DFT results

r2SCAN gives a Ga atom (bonded to 4 O; 2.93 Å from the defect) at an O vacancy holding two H (charge +2; as one H on metal and a hydroxyl; the missing O was bonded to 2 Ga and 1 Zn; nearest metals Ga at 1.7 Å, Ga at 1.9 Å, Zn at 2.3 Å, Zn at 2.7 Å and Ga at 3.4 Å) in amorphous Ga-Zn oxide (Ga:Zn = 1:1) (remark: not checked against measurements; a learned potential made the glass; without the cell's charged background, about 0.2 eV higher per unit of positive charge; with the core hole its sign may differ) an initial-state ΔBE(Ga 1s) vs. the Ga mean in the defect-free film of -0.06 eV and a Ga 1s BE shift (initial state only, same atom, defective minus pristine) of 0.04 eV.
r2SCAN predicts that a Ga atom (bonded to 4 O; 3.71 Å from the defect) at an O vacancy (charge 0; the missing O was bonded to 2 In and 1 Ga; nearest metals Ga at 1.5 Å, In at 1.8 Å, In at 2.3 Å, Ga at 3.4 Å and Ga at 3.4 Å) in amorphous indium-gallium oxide (1:2 In:Ga) (remark: not checked against measurements; a learned potential made the glass; with the core hole its sign may differ) has an initial-state ΔBE(Ga 1s) vs. the Ga mean in the defect-free film of -0.10 eV and a Ga 1s BE shift (initial state only, same atom, defective minus pristine) of 0.09 eV.
r2SCAN gives a Ga atom (with a share of the trapped electrons; neighbours O at 1.85, 1.92 and 1.94 Å; nearest metal Ga at 2.47 Å; 3.11 Å from the defect) at interstitial H (charge -1; as a hydroxyl; nearest metals Ga at 2.6 Å, In at 2.7 Å, Ga at 2.8 Å, Ga at 3.1 Å and Ga at 3.2 Å) in amorphous indium-gallium oxide (1:5 In:Ga) (remark: not checked against measurements; a learned potential made the glass; metals trap two of the electrons, and in HSE06 such forms are almost never as stable as charge +1; includes a lasting rearrangement of the glass; without the cell's charged background, about 0.2 eV higher per unit of positive charge; with the core hole its sign may differ) an initial-state ΔBE(Ga 1s) vs. the Ga mean in the defect-free film of -0.03 eV and a Ga 1s BE shift (initial state only, same atom, defective minus pristine) of 0.47 eV.